First-principles data

## a Si dangling bond (backed by three O) with P in place of the Si near the interface of SiO2 on Si(001) (model 2), 2.6 Å into the amorphous SiO2 from interface 1
HISS results
remark: one site in one model; shallow levels aren't counted
thermodynamically stable charge state across the entire band gap of Si: 0.00 e